DFT results

wurtzite-type Al₀.₇₅Sc₀.₂₅N with lutetium substituted on 8.33% of the cation sites, σ = 0, single SQS configuration, Al₃₂Sc₁₂Lu₄N₄₈ | r2SCAN+rVV10 | mean Born effective charge of Al, ⊥ c 2.63 e | mean BEC of Al along c 2.75 e | mean Born effective charge of Lu, ⊥ c 2.85 e | mean BEC of Lu along c 3.11 e | mean Born effective charge of Sc, ⊥ c 3.01 e | mean BEC of Sc along c 3.29 e
wurtzite Al0.75Sc0.25N with Ca on 2.08% of the cation sites and Hf on 2.08% of the cation sites, stress-free, one quasi-random Al34Sc12HfCaN48 cell | r2SCAN+rVV10 | mean Born effective charge of Al, ⊥ c 2.62 e | mean BEC of Al along c 2.72 e | mean Born effective charge of Sc, ⊥ c 2.99 e | mean BEC of Sc along c 3.27 e | mean Born effective charge of Ca, ⊥ c 2.17 e | mean BEC of Ca along c 2.16 e
wurtzite AlN doped with Y (8.33% of all cation sites), with the dopants filling adjacent c-planes in sequence, Al₄₄Y₄N₄₈ periodic cell, no epitaxial constraint, relaxed lattice | r2SCAN+rVV10 | mean Born effective charge of Al, ⊥ c 2.56 e | mean BEC of Al along c 2.71 e | mean Born effective charge of Y, ⊥ c 3.25 e | mean BEC of Y along c 3.01 e | mean Born effective charge of N, ⊥ c -2.62 e | mean BEC of N along c -2.73 e
wurtzite AlN with Mg on 4.17% of the cation sites and Ti on 4.17% of the cation sites, stress-free, one quasi-random Al44Mg2Ti2N48 cell | r2SCAN+rVV10 | mean Born effective charge of Al, ⊥ c 2.56 e | mean BEC of Al along c 2.71 e | mean Born effective charge of Mg, ⊥ c 1.83 e | mean BEC of Mg along c 1.96 e | mean Born effective charge of Ti, ⊥ c 3.17 e | mean BEC of Ti along c 3.70 e